Calculated properties

Formula & Symmetry & Theory & T$_{MF}$ [K] & Weiss temperature [K] \\
\hline
Cr$_2$Cs$_3$Cl$_9$ & P6$_3$/mmc & r2SCAN+U+rVV10 & 11 & -15 \\